* Na4MgGe2Se6 (space group #5): r2SCAN mean Na on-site force constant 27 N/m, mean Mg on-site force constant 51 N/m, mean Ge on-site force constant 228 N/m, mean Se on-site force constant 95 N/m
* BeSO4 (space group I-4), electrons: HSE06 + spin-orbit coupling thermopower at 900 K for a doping level of 1e+18 cm⁻³ -568 μV/K, thermopower at 900 K for a doping level of 1e+19 cm⁻³ -370 μV/K, thermopower at 900 K for a doping level of 1e+20 cm⁻³ -183 μV/K